Computed values

Task: estimate the optB88-vdW//r2SCAN+rVV10 result for the reaction HfCl4 → HfCl3* + Cl* at a full inhibitor layer of pyridine (bound by pyridine → C5H4N* + ½ H2; 4.7 per nm²), less one molecule per cell, on Cu(111) (clean surface) (1.48 nm² periodic slab model) (remark: not checked against measurements; the inhibitors move aside, over an unknown barrier; the top may be a constrained point on the way into the layer).
Answer: ΔETS (vs. separated reactants) -0.69 eV and inhibitor-induced shift in transition-state energy (inhibited minus uninhibited surface, each at its best site) 0.01 eV

Task: estimate the ωB97M-V//ωB97X-D3(BJ) result for dissociative electron attachment to gas-phase PCl producing P⁻ and Cl (remark: not checked against measurements).
Answer: minimum energy thermochemically required for the reaction at 0 K 2.65 eV

Q: What does ωB97M-V//ωB97X-D3(BJ) give for Fe⁻ formation from gaseous Fe(PF3) by electron attachment with loss of neutral PF3 (remark: not checked against measurements; a ground state's spin is unsure)?
A: The minimum energy thermochemically required for the reaction at 0 K is -0.34 eV.

Q: What does binary-encounter-Bethe (BEB) theory on Hartree-Fock orbitals with an ωB97M-V threshold give for gaseous WO2(NMe2)2 (name: bis(dimethylamido)dioxotungsten) (remark: not checked against measurements; Hartree-Fock's electronic state may differ from DFT's)?
A: The ionization rate constant Kiz for Maxwellian electrons at Te = 2 eV is 4.1e-16 m³/s, the ionization rate constant Kiz for Maxwellian electrons at Te = 3 eV is 3.2e-15 m³/s, the ionization rate constant Kiz for Maxwellian electrons at Te = 5 eV is 2.2e-14 m³/s and the ionization rate constant Kiz for Maxwellian electrons at Te = 10 eV is 1.3e-13 m³/s.